crystal & space group & case & theory & nearest-neighbor distance of Au in the bulk [Å] & Löwdin charge of Au in the bulk [e] \\
\hline
W & Im3̄m & Au on W's site at the 1/2⟨111⟩ edge dislocation, slip vector 1/2⟨111⟩ on (110), line sense along ⟨112⟩, one defect per 7.7 Å of dislocation length & DFT-PBEsol & 2.78 & 0.66 \\